{"formula": "HgZnSi2O6", "sg": "P3m1", "xc": "B3LYP", "onset of strong absorption (10 per μm) [eV]": 3.882, "reflectance at 589 nm [%]": 12.70, "refractive index at 589 nm": 2.080, "extinction coefficient at 589 nm": 0.210, "refractive index at 193 nm": 2.092, "extinction coefficient at 193 nm": 0.591}
{"formula": "Ag2ZnSnSTe3", "sg": "Cm", "xc": "mTASK", "onset of strong absorption (10 per μm) [eV]": 1.715, "reflectance at 589 nm [%]": 23.07, "refractive index at 589 nm": 2.667, "extinction coefficient at 589 nm": 0.648, "refractive index at 193 nm": 2.122, "extinction coefficient at 193 nm": 1.766}
{"formula": "Pb2SnZr3O9", "sg": "Cmmm", "xc": "GW (G0W0 from r2SCAN)", "onset of strong absorption (10 per μm) [eV]": 3.717, "reflectance at 589 nm [%]": 19.80, "refractive index at 589 nm": 2.603, "extinction coefficient at 589 nm": 0.000, "refractive index at 193 nm": 2.488, "extinction coefficient at 193 nm": 1.847}
{"formula": "Sr2ZrTiO6", "sg": "P4/mmm", "xc": "DD-r2SCANH", "onset of strong absorption (10 per μm) [eV]": 5.039, "reflectance at 589 nm [%]": 12.25, "refractive index at 589 nm": 2.077, "extinction coefficient at 589 nm": 0.000, "refractive index at 193 nm": 1.988, "extinction coefficient at 193 nm": 1.013}
{"formula": "SrCa2WN4", "sg": "Pmn21", "xc": "r2SCAN", "onset of strong absorption (10 per μm) [eV]": 3.648, "reflectance at 589 nm [%]": 17.27, "refractive index at 589 nm": 2.422, "extinction coefficient at 589 nm": 0.000, "refractive index at 193 nm": 2.323, "extinction coefficient at 193 nm": 1.427}
{"formula": "Sc2AlNbO7", "sg": "C2/m", "case": "100% unlike-species pairs, C2/m ordering", "xc": "PBEsol", "onset of strong absorption (10 per μm) [eV]": 4.319, "reflectance at 589 nm [%]": 13.39, "refractive index at 589 nm": 2.154, "extinction coefficient at 589 nm": 0.000, "refractive index at 193 nm": 2.196, "extinction coefficient at 193 nm": 1.028}
{"formula": "Pb3Te2Br2", "sg": "C2/m", "xc": "rVV10", "onset of strong absorption (10 per μm) [eV]": 1.719, "reflectance at 589 nm [%]": 48.10, "refractive index at 589 nm": 4.713, "extinction coefficient at 589 nm": 1.919, "refractive index at 193 nm": 1.116, "extinction coefficient at 193 nm": 1.305}
{"formula": "ScSiIO6", "sg": "P312", "xc": "M05", "onset of strong absorption (10 per μm) [eV]": 3.918, "reflectance at 589 nm [%]": 18.45, "refractive index at 589 nm": 2.506, "extinction coefficient at 589 nm": 0.000, "refractive index at 193 nm": 2.629, "extinction coefficient at 193 nm": 1.025}